First-principles data

Formula & Space group & System & Theory & Remark & Result \\
\hline
Ga-doped rocksalt Al0.83Sc0.17N with 16.7% of the cation sites substituted & - & 0 GPa, Al32Sc8Ga8N48 quasirandom supercell, single configuration & r2SCAN+rVV10 & - & effective coordination number of nitrogen 5.9; average bond length of N 2.070 Å \\
Chevrel phase LiMo6Se8 & R-3 & r2SCAN lattice parameters and atomic positions & r2SCAN + spin-orbit coupling & - & G/A (ballistic) across (0001) 0.165 ×10¹⁵ S/m²; G/A (ballistic) across (10-10) 0.171 ×10¹⁵ S/m²; G/A (ballistic) across (11-20) 0.164 ×10¹⁵ S/m²; G/A (ballistic) across (10-11) 0.161 ×10¹⁵ S/m² \\
La + Lu system (two neutral atoms in free space) & - & lowest electronic state found, relative to the separated-atom limit & scalar-relativistic ωB97M-V & not checked against measurements & V(r = 0.9 Å) 464.1 eV; V(r = 1 Å) 294.2 eV; V(r = 1.1 Å) 189.3 eV; V(r = 1.2 Å) 124.1 eV; V(r = 1.3 Å) 82.25 eV; V(r = 1.4 Å) 54.32 eV \\
loss of one H atom from adsorbed CH2CHCH2 to the Ir(211) surface, leaving CH2CCH2* and H* & - & - & rev-vdW-DF2 & not checked against measurements & Δ_rE for separately adsorbed species 0.14 eV \\
adsorbed CH3CH(CH3)O on the Si termination of C49-TiSi2(021) (indexed with a < c < b) & - & - & rev-vdW-DF2 & - & shortest O–Si bond length between adsorbate and surface 1.74 Å; shortest O–Ti bond length between adsorbate and surface 2.15 Å; max. C-C bond length (adsorbate) 1.52 Å; d(C–O) in the adsorbate 1.48 Å \\
amorphous InGaZnO4 (cooled at 3 K/ps) & - & In atom (bonded to 4 O; to 5 O without the defect; 3.79 Å from the defect) at an O vacancy (charge 0; the missing O was bonded to 1 In, 1 Ga and 2 Zn; nearest metals Ga at 1.6 Å, Zn at 1.9 Å, Zn at 2.5 Å, In at 2.5 Å and Ga at 3.5 Å) & HSE06 on r2SCAN geometries & such values missed their lab check, which had only other elements; a learned potential made the glass & indium-115 quadrupolar coupling C_Q 191 MHz \\
aqueous-phase Ge(OH)3-OSi(OH)3 & - & before the bond indicated by the dash is attacked & ωB97M-V/SMD//B3LYP-D4 & - & Ge–O(leaving group) Wiberg bond index 0.70; central Ge atomic charge (IAO) 1.81 e; intrinsic atomic orbital (IAO) charge of the departing oxygen -0.99 e; energy of the highest occupied molecular orbital -11.468 eV; LUMO energy level (E_LUMO, potentially a diffuse state) 0.370 eV \\
gaseous TiCpH(OMe)2 & - & - & PBE0-D3(BJ) & - & molecular dipole 2.06 D; energy of the highest occupied molecular orbital -7.20 eV; theoretical ΔE_HOMO-LUMO 6.29 eV; zero-point vibrational energy (ZPVE) 460.7 kJ mol⁻¹; standard entropy S° at 298 K 454 J/(mol K); strongest infrared absorption peak, harmonic wavenumber 1204 1/cm \\
amorphous Ga-Zn oxide (Ga:Zn = 5:1) & - & Ga atom (bonded to 4 O and 1 H; to 4 O without the defect; 1.99 Å from the defect) at interstitial H (charge -1; as H on metal; nearest metals Ga at 1.7 Å, Ga at 2.0 Å, Ga at 2.2 Å, Ga at 2.7 Å and Ga at 2.9 Å) & HSE06 on r2SCAN geometries & such values missed their lab check; a learned potential made the glass; usually not the lowest form at this charge; the sign means little, as η is near 1 & nuclear quadrupole coupling constant C_Q of ⁷¹Ga -14.1 MHz \\
oxidative addition reaction Mo(C6H6)(CO)2 + NH3 → MoH(C6H6)(NH2)(CO)2 in the gas phase & - & - & transition-state theory with Eckart tunneling on ωB97M-V//ωB97X-D3(BJ) & this method missed its lab check on rates; may be far slower at low pressure; the pair may be trapped as a complex & log10 of the reaction efficiency k/k_coll at 100 °C in the high-pressure limit -10.5; log10 of the reaction efficiency k/k_coll at 200 °C in the high-pressure limit -9.2; log10 of the reaction efficiency k/k_coll at 300 °C in the high-pressure limit -8.3; log10 of the reaction efficiency k/k_coll at 400 °C in the high-pressure limit -7.6 \\
SrSnO3 perovskite & - & film orientation (111), biaxial strain 0%, space group Pnma (No. 62) & r2SCAN+rVV10 & not checked against measurements & oxygen character of the valence-band-edge states 0.95; oxygen character of the conduction-band-edge states 0.49; tin character of the conduction-band-edge states 0.46 \\
the gas-phase dissociative electron attachment e⁻ + SOI2 → SI2⁻ + O & - & - & CCSD(T)//ωB97X-D3(BJ) & not checked against measurements & thermochemical onset at 0 K 1.62 eV \\
amorphous oxide with a metal composition of In:Ga:Zn = 4:2:3 & - & Zn atom (bonded to 5 O; 2.57 Å from the defect) at an O vacancy holding two H (charge +2; as one H on metal and a hydroxyl; the missing O was bonded to 2 In and 2 Ga; nearest metals Ga at 1.8 Å, Ga at 2.2 Å, In at 2.4 Å, In at 2.5 Å and Zn at 3.5 Å) & HSE06 on r2SCAN geometries & such values missed their lab check; a learned potential made the glass & C_Q (e²qQ/h) of ⁶⁷Zn 22.1 MHz \\
clean (100) surface of TiN & - & tetrakis(dimethylamido)molybdenum adsorbed on a full inhibitor layer of acetylacetone (enol) (bound by Hacac → C5H7O2* + ½ H2; 3.4 per nm²), less one molecule per cell,, 1.78 nm² surface unit cell, gas-phase pressure of 10 Pa & transition-state theory on rev-vdW-DF2//r2SCAN+rVV10 & not checked against measurements; with estimated vibrations & lg θ_eq for molecular adsorption at 250 °C, with no reactions considered -11.2 \\
aqueous Si(OSiH3)(NH2)2-NHSiH3 + HF + H3O⁺ reaction (Si–N cleavage, silicon oxynitride cluster model) & - & 3 more waters included explicitly, 1 mol dm⁻³ etchant with its components already associated, proceeds associatively, not by the lowest path found & r2SCAN-D4/SMD//B3LYP-D4 & this method missed its lab check; ωB97M-V's Si-N barriers are far below those from measured etch rates & Gibbs free energy barrier at 25 °C (largest rise from the reactants or any preceding minimum) 23.8 kJ mol⁻¹ \\
[Ga(C2H4N4)(H2O)5]3+ (solvent: water) & - & octahedral, singlet, ligand bound by 1 ring N, protonated at ring N; ligand, in any protonation state: 3-amino-1,2,4-triazole & ωB97M-V/SMD//B3LYP-D4 with no outer waters & - & IAO partial charge of Ga 1.38 e; intrinsic atomic orbital charge on the 3-amino-1,2,4-triazole ligand 0.36 e; average intrinsic atomic orbital (IAO) charge per coordinated water molecule 0.25 e; most positive IAO partial charge among the hydrogen atoms 0.458 e \\
cubic molybdenum & Im-3m & B_{i} diffusion, P_B2H6 = P_H2 = 1 bar, hypothetical dilute solution with compound formation suppressed & RPBE + harmonic transition-state theory on rescaled r2SCAN geometries and vibrations & the same calculation in r2SCAN missed its lab check on diffusivities & common logarithm of the permeability coefficient in atoms per metre per second at 100 °C -8.6; common logarithm of the permeability coefficient in atoms per metre per second at 400 °C 7.6 \\
the gas-phase dissociative electron attachment e⁻ + RhCl2(OH) → RhCl(OH)⁻ + Cl & - & - & PBE0-D3(BJ)//ωB97X-D3(BJ) & not checked against measurements; a ground state's spin is unsure & thermochemical onset at 0 K -0.13 eV \\
post-reaction complex for the gas-phase ligand metathesis MoF6 + AlI3 → MoF5I + AlFI2 & - & singlet spin state & ωB97X-D3(BJ) & - & length of the Mo–F bond that is cleaved in the reaction 2.19 Å; Mayer bond order for the molybdenum–fluorine bond that undergoes cleavage in the reaction 0.38; length of the Al–I bond that is cleaved in the reaction 3.70 Å; Mayer bond order for the aluminum–iodine bond that undergoes cleavage in the reaction 0.00; Mo-I bond distance (bond that forms during the reaction) 2.56 Å; Mo-I Mayer bond order (bond formed by the reaction) 1.56 \\
C on O's site in a stack of monoclinic HfO2(010) between TiN(001) electrodes & - & 9.3 Å from the electrode's outer plane at interface 1, in the monoclinic HfO2, at a site bonded to 3 Hf, 9.4×10¹³ per cm² & HSE06 & one site in one model; includes a wider rearrangement of the stack; a lone defect's would differ; not checked against measurements & formation energy E_form at the metal electrode's Fermi level (chemical potentials from graphite and the O2 molecule) 6.80 eV \\
a-InGaO (In:Ga = 3:1) & - & O atom (bonded to 1 In and 2 Ga; 2.73 Å from the defect) at an O vacancy holding one H (charge -1; as H on metal; the missing O was bonded to 2 In and 2 Ga; nearest metals Ga at 2.0 Å, In at 2.2 Å, In at 2.4 Å, Ga at 2.5 Å and Ga at 3.3 Å) & LAK on r2SCAN geometries & such values missed their lab check; a learned potential made the glass; it may ionize in a larger cell; metals trap two of the electrons, and in HSE06 such forms are almost never as stable as charge +1; includes a lasting rearrangement of the glass & oxygen-17 quadrupolar coupling C_Q 3.66 MHz \\
Ca dissolved interstitially in amorphous silicon nitride SiN:H with 20% H & - & Fermi level at the middle of the band gap & r2SCAN & not checked against measurements; the glass is a bond-switching model; no lower charge was tried; the guest binds to a flaw of the glass in some cells & q of the most stable charge state 0.00 e \\
tetragonal lead titanium oxide & P4mm & F_{O}, substitutional site 1b, coordination number 1 with Ti ligands, mean bond length at the site 1.76 Å & r2SCAN with HSE06 band edges & a further charge may be stable; this method missed its lab check & maximum stable charge state, q_max 1 e; lowest stable charge state 0.00 e \\
dissociative electron capture by gaseous SF4Br to give SF3Br + F⁻ & - & - & B2GP-PLYP-D3(BJ)//ωB97X-D3(BJ) & not checked against measurements; a species has a lower, rearranged form; the neutral has a lower form & thermochemical onset at 0 K -1.92 eV \\